Simulation summary

[r2SCAN-D4//ωB97X-D3(BJ)] gas-phase dissociative ionization e⁻ + SiH2(OMe2) → SiH(OMe2) + H⁺ + 2 e⁻ (remark: not checked against measurements): thermochemical threshold energy at 0 K = 16.77 eV
[r2SCAN+rVV10] dried a-SiO2 slab with a free OH coverage of 1.4 nm⁻² and strained Si exposed at the surface, S atom (in CH3O3S; bonded to 3 O and C) of reacted MeSO3H (split into CH3O3S (on Si) and H (on O)), coverage 0.69 per nm² (remark: one small patch, and a learned potential made the glass; the surface is metastable, as it has a lower form; other products may be lower): shortest bond length S-O = 1.43 Å, longest bond length S-O = 1.59 Å, bond length S-C = 1.76 Å, height above the adsorbate-free surface's top heavy atom = 0.9 Å